Calculated properties

According to DD-PBE0 on HSE06 geometries, the Si-C pair (SiAl–CN) in wurtzite aluminium nitride (charge +1, spin 1/2, about Cs symmetry, nucleus: Al with 4 N at 1.88 to 1.93 Å, 4.81 Å from the atom with the most spin) has a ²⁷Al quadrupolar coupling constant of 4.47 MHz and a net unpaired spin inside the atomic Voronoi polyhedron of 0.005 electrons.
According to DD-PBE0 on HSE06 geometries, the N-Hf pair (NO–HfAl) in corundum (aluminium oxide) (charge +1, spin 1/2, about C1 symmetry, nucleus: Al with 5 O at 1.86 to 2.00 Å and 1 N at 1.91 Å, 1.91 Å from the atom with the most spin) has a ²⁷Al quadrupolar coupling constant of -5.05 MHz and a net unpaired spin inside the atomic Voronoi polyhedron of 0.001 electrons.
According to r2SCAN on HSE06 geometries, the P-Al pair (PSi–AlSi) in sinoite (disilicon dinitride oxide) (charge -1, spin 1/2, about C1 symmetry, nucleus: Al with 1 O at 1.78 Å and 3 N at 1.82 to 1.84 Å, part of the defect, 2.9 Å from the atom with the most spin) (remark: this charge is never the stable one) has a ²⁷Al quadrupolar coupling constant of 5.82 MHz and a net unpaired spin inside the atomic Voronoi polyhedron of 0.001 electrons.
At the DD-PBE0 on HSE06 geometries level, the Al-Al pair (AlC–AlC) in diamond (carbon) (charge +1, spin 1/2, about Cs symmetry, nucleus: Al with 6 C at 1.86 to 2.30 Å and 1 Al at 2.19 Å, part of the defect, 1.94 Å from the atom with the most spin) shows a ²⁷Al quadrupolar coupling constant of -14.1 MHz and a net unpaired spin inside the atomic Voronoi polyhedron of 0.050 electrons.